InGaZnO₄ (amorphous, bare surface), surface O atom (bonded to 3 Zn, and to Ga of the adsorbate; 1.6 Å below the adsorbate-free surface's top heavy atom) beside intact adsorbed GaEt3, coverage 0.86 per nm²; r2SCAN+rVV10 (remark: one small patch, and a learned potential made the glass; partly dissociated, with a bond stretched by over 18%; at best metastable, as a reacted form is lower); d_min(O–Zn): 1.96 Å; max. O-Zn bond distance: 2.10 Å; bond length between surface O and adsorbate Ga: 1.94 Å